According to PBE+D3, the (110) surface of rock-salt LiCl (space group Fm-3m) (12.6 Å film) has an ionization potential (IP) of 6.37 eV.